compound & symmetry & system & method & result \\
\hline
HfC$_{2}$ & P6/mmm, No. 191 & on the lattice of HfB2 & GGA-PBE & N(E) within ~0.2 eV of E$_{F}$ 0.304 states/eV per atom; ⟨v$_{F}$⟩ 8.014 10⁵ m/s; Drude plasma energy ħω_p averaged over directions 8.212 eV; ω$_{p}$ (basal plane) 8.812 eV; unscreened plasma frequency along c 6.858 eV; direction-averaged resistivity scaling figure of merit (ρ$_{0λ}$) 7.021 10⁻¹⁶ Ω m² \\
Ti$_{3}$Ge$_{2}$Si & P6$_{3}$/mmc, No. 194 & - & PET-MAD-S 1.6 (machine-learned potential) & mean atomic volume 17.1 Å3/atom \\